HSE run on CuAlSnSe4 (Imma) finished: theoretical bandgap energy = 0.70 eV; vs experiment: CuAlSnSe4 (tetragonal): band gap = 1.9 eV
HSE run on AgRh2S4 (Fd-3m) finished: theoretical bandgap energy = 0.00 eV
r2SCAN+U run on LiSrPuBr6 (P-31c) finished: theoretical bandgap energy = 2.01 eV
HSE run on Cs3BiCl6 (C2/c) finished: theoretical bandgap energy = 4.67 eV
HSE run on Li3MnF5 (P-1) finished: theoretical bandgap energy = 5.76 eV
HSE run on HfTeS4 (C2/m) finished: theoretical bandgap energy = 1.42 eV
HSE run on La3BC3 (Cmcm) finished: theoretical bandgap energy = 0.23 eV
HSE run on C6H6Li2O6 (C2/m) finished: theoretical bandgap energy = 2.41 eV
HSE run on dialuminium titanium pentaoxide (Cmc2_1) finished: theoretical bandgap energy = 5.03 eV
HSE run on ZrTi2Pd4Sb4 (I-42m) finished: theoretical bandgap energy = 1.03 eV
HSE run on Ba2ScRhO6 (Fm-3m) finished: theoretical bandgap energy = 0.84 eV
HSE run on Cs2PaTeI5 (I4mm) finished: theoretical bandgap energy = 2.03 eV